ZrHfBa₂F₁₂ (C222, no. 21) was studied in DFT-r2SCAN, where its formation energy referenced to the Cmme phases of BaZrF₆ and BaHfF₆ equals 0.064 meV atom⁻¹.